DFT results

According to r²SCAN, InGaZnO4 (R3m) with Ta on 25% of the In sites (3.1×10²¹ cm⁻³) (crystal with Ga and Zn in separate layers, periodic array of neutral dopants, at the undoped r2SCAN lattice, no spin-orbit coupling) (remark: not checked against measurements; its carriers are neither clearly free nor bound) has a mean energy of the minority-spin Ta d level in the conduction band (above the valence band edge) of 4.61 eV, a bottom of the minority-spin Ta d level in the conduction band (above the valence band edge) of 3.87 eV, a top of the minority-spin Ta d level in the conduction band (above the valence band edge) of 5.46 eV, an electron filling of the minority-spin tantalum d level within the conduction band of 0.0 % and a share on Ta of the minority-spin Ta d level in the conduction band of 54 %.